- clean monoclinic ZrO2(-111), ordered monolayer of the carboxylic acid C12H24O2 (R-COOH → RCOO* + H*, R = undecyl, H* on a surface anion): optB88-vdW on rev-vdW-DF2 geometries (remark: not checked against measurements; a small difference, which magnifies errors) reaction energy per additional molecule as coverage goes from 2.25 to 4.51 nm⁻² (negative if favourable) -2.9 eV
- (111) face of bare aluminum, ordered monolayer of the phosphonic acid C12H27O3P (R-PO(OH)2 → RPO3H* + ½ H2, R = dodecyl): r2SCAN+rVV10 on rev-vdW-DF2 geometries (remark: not checked against measurements; a thicker slab binds a little more weakly; a small difference, which magnifies errors) reaction energy per additional molecule as coverage goes from 3.63 to 4.15 nm⁻² (negative if favourable) -3.0 eV, reaction energy per additional molecule as coverage goes from 4.15 to 4.84 nm⁻² (negative if favourable) -3.6 eV
- (110) face of bare tantalum, ordered monolayer of the amine C12H27N (R-NH2 → RNH2*, R = dodecyl): BEEF-vdW on rev-vdW-DF2 geometries (remark: not checked against measurements; a small difference, which magnifies errors) reaction energy per additional molecule as coverage goes from 3.72 to 4.35 nm⁻² (negative if favourable) -2.0 eV, reaction energy per additional molecule as coverage goes from 4.35 to 5.21 nm⁻² (negative if favourable) -0.4 eV
- bare tetragonal SrTiO3(001), SrO-ended, ordered monolayer of the amine C8H19N (R-NH2 → RNH2*, R = octyl): rev-vdW-DF2 (remark: not checked against measurements; a small difference, which magnifies errors) reaction energy per additional molecule as coverage goes from 3.30 to 4.95 nm⁻² (negative if favourable) -1.4 eV
- (111) face of bare platinum, ordered monolayer of the carboxylic acid C8H8O2 (R-COOH → RCOO* + ½ H2, R = benzyl): r2SCAN+rVV10 on rev-vdW-DF2 geometries (remark: not checked against measurements; a small difference, which magnifies errors) reaction energy per additional molecule as coverage goes from 3.75 to 4.28 nm⁻² (negative if favourable) 0.2 eV, reaction energy per additional molecule as coverage goes from 4.28 to 5.00 nm⁻² (negative if favourable) 0.2 eV
- clean rutile SnO2 (110) surface, ordered monolayer of the alcohol C18H38O (R-OH → RO* + H*, R = octadecyl, H* on a surface anion): rev-vdW-DF2 (remark: not checked against measurements; sensitive to the slab's thickness; a small difference, which magnifies errors; at one density or more, protons moved, so the layer isn't quite the equation's product) reaction energy per additional molecule as coverage goes from 3.11 to 4.66 nm⁻² (negative if favourable) -2.2 eV
- unmodified NiAl (110) surface, ordered monolayer of the carboxylic acid C12H24O2 (R-COOH → RCOO* + ½ H2, R = undecyl): r2SCAN+rVV10 on rev-vdW-DF2 geometries (remark: not checked against measurements; a small difference, which magnifies errors) reaction energy per additional molecule as coverage goes from 3.46 to 4.33 nm⁻² (negative if favourable) -2.6 eV
- clean rutile TiO2 (110) surface, ordered monolayer of the carboxylic acid C13H10O2 (R-COOH → RCOO* + H*, R = biphenyl-4-yl, H* on a surface anion): BEEF-vdW on rev-vdW-DF2 geometries (remark: not checked against measurements; sensitive to the slab's thickness; a small difference, which magnifies errors) reaction energy per additional molecule as coverage goes from 2.61 to 3.49 nm⁻² (negative if favourable) -1.6 eV
- (111) face of bare rhodium, ordered monolayer of the sulfonic acid C8H18O3S (R-SO3H → RSO3* + ½ H2, R = octyl): r2SCAN+rVV10 on rev-vdW-DF2 geometries (remark: not checked against measurements; a small difference, which magnifies errors) reaction energy per additional molecule as coverage goes from 3.22 to 4.02 nm⁻² (negative if favourable) -2.3 eV, reaction energy per additional molecule as coverage goes from 4.02 to 4.60 nm⁻² (negative if favourable) -2.0 eV